crystal; symmetry; method; average volume per atom [Å³ per atom]
AlTa2W5; Pm; PBEsol; 16